{"formula": "HfSnS2Se2", "sg": "Cm", "xc": "r2SCAN-L", "remark": "doubtful: it includes the strain energy of another functional's geometry", "E_form [eV/atom]": -0.99}
{"formula": "CsSrP", "sg": "P4/nmm", "xc": "MACE-MPA-0 (machine-learned potential)", "elastic stiffness coefficient c44 [GPa]": 6.65, "ν (Hill average)": 0.295, "longitudinal sound velocity v_l (polycrystalline) [km/s]": 3.077, "v_t (polycrystal) [km/s]": 1.658, "Θ_D (elastic) [K]": 163.7}
{"formula": "HfTaMo2Ge2", "sg": "P4mm", "xc": "r²SCAN", "remark": "doubtful: the cell is unstable against strain in DFT", "elastic stiffness coefficient c11 [GPa]": 202.9, "elastic stiffness coefficient c12 [GPa]": 256.2, "elastic stiffness coefficient c13 [GPa]": 124.6, "elastic stiffness coefficient c33 [GPa]": 371.9, "elastic stiffness coefficient c44 [GPa]": 72.64}
{"formula": "GeCl3F3Si", "sg": "C2/m", "case": "under 4 GPa pressure", "xc": "r2SCAN+D3(BJ)", "average volume per atom [Å³ per atom]": 18.8}
{"formula": "Fe2Pt3Pd7", "sg": "C2/m", "case": "shear strain of +5.4% between the [010] and [100] directions", "xc": "PBEsol+SOC", "calculated E_gap [eV]": 0.00}
{"formula": "RbAsBr4", "sg": "C2", "xc": "GGA-PBEsol", "electron effective mass [m_0]": 0.70}
{"formula": "Rb2TeO4", "sg": "I4/mmm", "xc": "HSE06", "electron effective mass [m_0]": 0.71}
{"formula": "cotunnite-type cadmium(II) fluoride", "case": "in the CaF2 lattice", "xc": "r²SCAN", "calculated E_gap [eV]": 3.57, "observed": "unstrained CdF2 (Fm-3m): band gap 8.0 eV (approximate)"}
{"formula": "ordered Sn0.5Si0.125Ge0.375", "sg": "Pmm2", "xc": "r²SCAN", "E_form [eV/atom]": 0.11}
{"formula": "Co3AgAl4", "sg": "Im-3m", "xc": "GGA-PBEsol", "B_0 [GPa]": 167}
{"formula": "A15 triniobium aluminide", "xc": "SG4", "DOS within ~0.2 eV of E_F [states/eV per atom]": 1.541}
{"formula": "BaSrAu2S2F2", "sg": "P4mm", "xc": "GGA-PBEsol", "E_form [eV/atom]": -1.91}